Calculated properties

Calculations on the reaction OH* + pyrrole → NC4H4* + H2O on methylated amorphous SiO2 (a model of SiOCH), with 2.8 Si-CH3 and 1.4 OH per nm² (1.45 nm² cell, gas at 10 Pa) with transition-state theory on optB88-vdW//r²SCAN+rVV10 (remark: not checked against measurements; one patch of a glass that a learned potential made; the slab may have a lower form) yield a Arrhenius activation energy of desorption of the gaseous product (250 °C) of 0.29 eV and a log10 of the rate constant of desorption of the gaseous product in s⁻¹ (250 °C) of 11.9.